First-principles data

| Crystal | System | Method | Mean d(C-Pt) of the bonds to the surface [Å] | Mean d(O-Pt) of the bonds to the surface [Å] | Bader charge of the largest adsorbed moiety of a molecule, averaged over the molecules [e] | Δμ<sub>z</sub> of the cell relative to the uninhibited surface, with z along the outward normal and positive meaning positive end outward [e Å] |
|---|---|---|---|---|---|---|
| bare Pt(111) | inhibitor layer of butylphosphonic acid (bound by BuPO3H2 → PC4H10O3* + ½ H2), 1.67 nm² cell, 0.6 molecules per nm² | r2SCAN+rVV10 | 2.08 | 2.15 | 0.11 | 0.81 |